Simulation summary

With r2SCAN meta-GGA, we obtain for the recoil ejection of MoH2 from the surface of initially bare Mo(110), then modified (added H: 28.6 per nm²) (kick along the outward normal to the group MoH2 as a whole, which has 6 Mo-Mo and 5 Mo-H bonds to the surface and whose Mo lies 1.59 Å below the highest atom, 0.84 nm² cell at 0 K) an average Bader charge on the bonded Mo neighbours prior to recoil of 0.51 e.